Simulation summary

At the AM05 level, orthorhombic RbNa$_2$P (Pmmn) shows a minimum optical phonon frequency ω$_{min}$ at the Γ point (imaginary modes negative) of 50.06 cm^-1.

At the SG4 level, scheelite scandium orthovanadate (+1.5% biaxial strain in the (001) plane, other dimensions held) shows an energy relative to the unstrained structure of 5.530 meV atom⁻¹ and an average in-plane normal stress (+ tensile, − compressive) of 6.022 GPa.